wurtzite AlN (P6_3mc, No. 186), nearest-neighbor V_{Al}–Zr_{Al} pair, charge -1, spin 1/2, about C1 symmetry, nucleus: Al with 4 N at 1.88 to 1.90 Å, 4.6 Å from the atom with the most spin by DD-PBE0 on HSE06 geometries => quadrupole coupling constant CQ(²⁷Al) 2.28 MHz, spin density integrated over the atom's Voronoi cell 0.004 electrons